Calculated properties

uncovered (100) face of copper, surface Cu atom (bonded to 8 Cu, and to C of the adsorbate; level with the adsorbate-free surface's top heavy atom; one of 4 alike) beside reacted Mo(CO)6 (split into C5MoO5 (on Cu) and CO (on Cu)), surface concentration Γ = 0.99 nm⁻²
functional: r²SCAN ΔSCF on r²SCAN+rVV10 geometries
remark: its lab check passed, but had no case like this; other products may be lower
Cu 2p3/2 binding energy (referenced to the Fermi level, calibrated to one measured line): 932.91 eV
Cu 2p3/2 BE shift from the substrate signal: 0.10 eV
Cu 2p3/2 core-level shift excluding final-state screening, relative to the same line of the substrate: 0.00 eV
final-state contribution to the Cu 2p3/2 core-level shift relative to the substrate peak: 0.10 eV